[r2SCAN] RbK2ReO4 (I-4) (remark: doubtful): m_h* (harmonic average over directions) = 5.408 m₀
[GLLB-SC] Ti2CN4 (P-3m1): m_h* (harmonic average over directions) = 3.265 m₀
[LDA] RaMg2TeS2 (Immm): m_h* (harmonic average over directions) = 0.413 m₀
[r2SCAN+D4] Zn5STe4 (R3m): m_h* (harmonic average over directions) = 0.256 m₀
[vdW-DF2] MgCdZn2Se2S2 (C2): m_h* (harmonic average over directions) = 0.330 m₀, largest normal-mode wavenumber at the simulation cell's Brillouin-zone center = 329.3 cm⁻¹, ΔH_mix relative to MgCdZn2Se4 (I-42m) and MgCdZn2S4 (I-42m) = 5.706 meV per atom
[mBJ] LiSr2AuO4 (P4/mmm): m_h* (harmonic average over directions) = 1.579 m₀
[AM05] K2YbCl4 (I4/mmm) (remark: 4f levels left out): m_h* (harmonic average over directions) = 2.443 m₀
[rMS-RPBEl] Cs2Rb2AuIBr2 (Cmmm) (remark: doubtful): m_h* (harmonic average over directions) = 3.412 m₀
[r2SCAN] Cd3ZnS3Te (R3m): m_h* (harmonic average over directions) = 0.328 m₀
[r2SCAN-L] YSc2In2N5 (R-3m): m_h* (harmonic average over directions) = 0.458 m₀
[r2SCAN] Ga3Al2P2Sb3 (R3m): m_h* (harmonic average over directions) = 0.164 m₀
[r2SCAN] Li2ZnSiSe2S2 (C2): m_h* (harmonic average over directions) = 0.948 m₀, Hill-averaged shear modulus G_H = 21.33 GPa, E_Hill = 55.04 GPa, polycrystalline Poisson's ratio ν (Hill average) = 0.290, longitudinal acoustic velocity (polycrystalline average) = 4.704 km/s
[HSE06] Ba2AuO2Br (R-3m) (remark: doubtful): m_h* (harmonic average over directions) = 4.360 m₀
[PBEsol] GaAlSSe2 (Cc): m_h* (harmonic average over directions) = 0.486 m₀, Hill-averaged shear modulus G_H = 21.71 GPa, E_Hill = 53.21 GPa, polycrystalline Poisson's ratio ν (Hill average) = 0.226, longitudinal acoustic velocity (polycrystalline average) = 3.890 km/s
[SOGGA11] ScInN2 (P4/nmm): m_h* (harmonic average over directions) = 0.530 m₀, Hill-averaged shear modulus G_H = 131.7 GPa, E_Hill = 323.2 GPa, elastic stiffness coefficient c11 = 385.0 GPa, elastic stiffness coefficient c12 = 81.33 GPa
[r2SCAN] Rb2ZrBr5I (I4mm) (remark: doubtful): m_h* (harmonic average over directions) = 0.951 m₀
[PBEsol] MgZn4S4Te (R3m): m_h* (harmonic average over directions) = 0.280 m₀
[r2SCAN] InB3N4 (P-4m2) (remark: doubtful): m_h* (harmonic average over directions) = 0.734 m₀
[r2SCAN] Zr2Pt2PbSi (R3m): m_h* (harmonic average over directions) = 0.423 m₀
[PBEsol] KNaBaSn (F-43m): m_h* (harmonic average over directions) = 0.469 m₀, Hill-averaged shear modulus G_H = 10.57 GPa, E_Hill = 26.76 GPa, elastic stiffness coefficient c11 = 30.54 GPa, elastic stiffness coefficient c12 = 13.29 GPa
[r2SCAN] AgCdAsO4 (I-4): m_h* (harmonic average over directions) = 2.382 m₀
[r2SCAN+D3(BJ)-ATM] AgZnHgI5 (P1): m_h* (harmonic average over directions) = 0.824 m₀
[r2SCAN+D3(BJ)] SrCa2SSe2 (Immm): m_h* (harmonic average over directions) = 0.506 m₀
[TASK] Tl2PdCl3Br (Amm2): m_h* (harmonic average over directions) = 0.729 m₀
[SCAN+rVV10] Be2SiGeP3Sb (P1): m_h* (harmonic average over directions) = 0.232 m₀, ΔH_mix relative to Be2Ge2P3Sb (C2) and Be2Si2P3Sb (C2) = 0.398 meV per atom
[rVV10] NaCa4B3N6 (Im-3m): m_h* (harmonic average over directions) = 0.793 m₀
[r2SCAN+SOC] TlMgYCl6 (P312): m_h* (harmonic average over directions) = 0.830 m₀
[rSCAN] Rb2NaP (P63/mmc) (remark: doubtful): m_h* (harmonic average over directions) = 1.152 m₀
[BEEF-vdW] YLuPdZnO6 (R3): m_h* (harmonic average over directions) = 1.791 m₀, largest normal-mode wavenumber at the simulation cell's Brillouin-zone center = 578.3 cm⁻¹, ΔH_mix relative to Y2PdZnO6 (R-3) and Lu2PdZnO6 (R-3) = 0.522 meV per atom
[LDA] Ga4P2AsSb (Pmm2): m_h* (harmonic average over directions) = 0.108 m₀
[LDA (VWN)] Zr2N2O (I4/mmm) (remark: doubtful): m_h* (harmonic average over directions) = 0.747 m₀
[PBEsol] BeCu2Br4 (I-42m): m_h* (harmonic average over directions) = 1.039 m₀, Hill-averaged shear modulus G_H = 13.49 GPa, E_Hill = 35.12 GPa, elastic stiffness coefficient c11 = 40.06 GPa, elastic stiffness coefficient c12 = 18.82 GPa